Compound, Symmetry, System, Theory, Remark, Result
B2PSb, #122, -, PET-OMAD-S (machine-learned potential), -, elastic constant C44 113.0 GPa; Poisson's ratio (Hill average) 0.217; Vickers hardness (empirical estimate) 14.17 GPa; longitudinal speed of sound in a polycrystal 7.157 km/s; transverse speed of sound in a polycrystal 4.301 km/s; elastic Debye temperature 583.9 K
ZnCd3O4, #221, -, vdW-DF3-opt2, -, volume 12.6 Å³/atom
CaIn2Bi, #12, -, DFT-r2SCAN, -, volume 28.1 Å³/atom
Cd4Mg2Se3STe2, #5, -, DFT-HSE06, without LO-TO splitting, highest zone-center phonon 306 cm-1
BeTe, F-43m, +0.5% uniaxial strain along [001], DFT-PBEsol, -, mean lattice thermal conductivity at 300 K 84.97 W/(m K); lattice thermal conductivity across the c axis at 300 K 85.18 W/(m K); lattice thermal conductivity along the c axis at 300 K 84.54 W/(m K); mean lattice thermal conductivity at 300 K with a single isotope of each element 174.8 W/(m K)
In2AlGaS4, Cm, -, DFT-r2SCAN, -, formation energy -0.82 eV/atom
SnGeCO6, #149, -, DFT-HSE06, -, volume 8.9 Å³/atom
GeSn9, #160, "(0001) biaxial strain, ε = +1.5%", mBEEF, -, calculated band gap 0.00 eV
La3CuGe3, Imm2, "-3% biaxial strain in the (001) plane, other dimensions held", DFT-r2SCAN, without LO-TO splitting, highest zone-center phonon 251 cm-1
Hf2Si, I4/mcm, -1% uniaxial strain along [110], r2SCAN+SOC, -, "density of states within about 0.2 eV of the Fermi level 0.353 states/eV per atom; energy relative to the unstrained cell 1.441 meV/atom; uniaxial stress, positive in tension -2.490 GPa"
AuScS2, #166, -, DFT-PBEsol, -, static dielectric constant 13.9
SrMgZnAl2, #119, -, DFT-PBEsol, -, density of states within about 0.2 eV of the Fermi level 0.455 states/eV per atom; shear modulus (Hill average) 27.62 GPa; Young's modulus (Hill average) 69.51 GPa; elastic constant C11 75.31 GPa; elastic constant C12 27.41 GPa; elastic constant C13 37.24 GPa
NiCu2Ag2, #8, -, DFT-PBEsol, -, formation energy 0.15 eV/atom
W, #223, "+1.5% biaxial strain in (001), no Poisson relaxation", DFT-PBEsol, -, lowest optical phonon at the zone centre (negative if imaginary) 93.36 cm⁻¹
Cu3Rh4Ge2, #164, -, r2SCAN+rVV10, -, formation energy -0.29 eV/atom
Rb2TaSCl5, #107, -, DFT-PBEsol, -, bulk modulus 13 GPa
GaAl2BP4, #38, -, DFT (LDA), -, calculated band gap 0.82 eV
LaW2Al4, I4/mmm, -, MACE-MPA-0 (machine-learned potential), -, volume 18.1 Å³/atom
Mg4IrPdIn2, #187, at the lattice parameters of Mg4IrNiIn2, DFT-HSE06, -, density of states within about 0.2 eV of the Fermi level 0.425 states/eV per atom
Nb3C, #63, at the lattice parameters of V3C, DFT-PBEsol, -, density of states within about 0.2 eV of the Fermi level 0.459 states/eV per atom
C7Si9, #160, -, DFT (LDA), -, density of states within about 0.4 eV of the Fermi level 0.224 states/eV per atom
CaMgTl2BrCl5, #1, -, DFT-HSE06, -, calculated smallest direct gap 4.690 eV
MgAuCu2, #139, -, DFT-PBEsol, -, elastic Debye temperature 292.6 K
SnHg4Se5, #82, -, AM05, doubtful, electron effective mass 0.64 m_e